First-principles data

[AM05] SrRuO3 in I4/mcm: net spin moment = 0.31 μB/atom; vs expt.: SrRuO3 (GdFeO3-type orthorhombic perovskite, Pnma): saturation moment per atom 0.32 μB (approximate)
[GGA-PBEsol] EuAgBi in P63/mmc, +3% biaxial strain in the (0001) plane, other dimensions held: net spin moment = 2.32 μB/atom
[DFT-LDA] MnB2 in P6/mmm, at 20 GPa: net spin moment = 0.00 μB/atom; vs expt.: MnB2 (AlB2 type, P6/mmm) at ambient pressure: saturation moment per atom 0.0633 μB
[WC] PdRuCo4Pt2 in P2/m: net spin moment = 1.01 μB/atom